{"formula": "Hf2Ba2P3Cl3", "sg": "P-6m2", "case": "-4.5% biaxial strain in the (0001) plane", "xc": "DFT (PBEsol)", "unit cell dimension a [Å]": 6.386, "length of lattice vector c [Å]": 6.281, "D_calc [g cm⁻³]": 6.220, "average nearest-neighbor distance [Å]": 2.696, "min. Hf–1NN distance [Å]": 2.546, "maximum distance from Hf to its first-shell neighbors [Å]": 2.754}
{"formula": "CrTiCSi", "sg": "R3m", "xc": "r2SCAN meta-GGA", "unit cell dimension a [Å]": 2.961, "length of lattice vector c [Å]": 18.73, "D_calc [g cm⁻³]": 4.902, "average nearest-neighbor distance [Å]": 2.148, "min. Si–1NN distance [Å]": 2.558, "maximum distance from Si to its first-shell neighbors [Å]": 2.961}